Computed values

[r2SCAN+rVV10//rev-vdW-DF2] cyclo[CH2CH2CH2CH2CH2] adsorbed on Mo/Si-terminated tetragonal MoSi2(110) (remark: the same calculation in rev-vdW-DF2 missed its lab check): adsorption energy, with more negative values meaning stronger binding = -0.66 eV, formation energy (reference species: CH4(g), H2(g)) = 3.26 eV
[r2SCAN+rVV10//rev-vdW-DF2] adsorbed Si2Cl6 on Si-terminated CoSi2(111) carrying 5.4 pre-adsorbed Co per nm², slab cell with a surface area of 1.12 nm² (remark: the same calculation in rev-vdW-DF2 missed its lab check on clean surfaces; may include the slab's own magnetism): adsorption energy, with more negative values meaning stronger binding = -1.10 eV